Simulation summary

r²SCAN+rVV10 run on α-cristobalite SiO2(101) with 4.9 single Si-OH groups per nm², etch step (*O)2SiF2 + HCl(g) + H2O(g) → (*O)SiClF2 + *OH + H2O(g) (HCl breaking the Si-O back bond, with H2O as the proton's relay; once the site has reacted with 1 HF), 1.63 nm² supercell (remark: the saddle covers only a later part of the step; the saddle covers only part of the step) finished: ZPE(TS) − ZPE(adsorbed state) = 0.06 eV
r²SCAN+rVV10 run on β-Si3N4(0001) at surface densities of 6.0 F nm⁻² and 6.0 NH nm⁻², etch step (*N)2(*NH)SiF + CF4(g) → (*N)2SiF2 + *NH(CF3) (CF4 breaking the Si-N back bond (to *NH)), cell area 1.50 nm² (remark: a structure isn't fully relaxed) finished: ΔE_ZPE, adsorbed reactant to TS = -0.03 eV, change in zero-point energy from the separated reactants to the transition state = -0.01 eV